Crystal & System & Method & Rise in potential energy 76.25 fs into the simulation [eV] & Rise in potential energy 94.46 fs into the simulation [eV] & Rise in potential energy 115.8 fs into the simulation [eV] \\
\hline
initially bare Si(100), with buckled dimers (p(2×2)), then modified (added H: 3.4 per nm²) & recoil ejection of SiH from the surface, kick along the outward normal to the group SiH as a whole, which has 3 Si-Si bonds to the surface and whose Si lies 1.39 Å below the highest atom, 1.18 nm² cell at 0 K, one trajectory after a recoil of 9.649 eV & r2SCAN molecular dynamics & 7.32 & 7.32 & 7.42 \\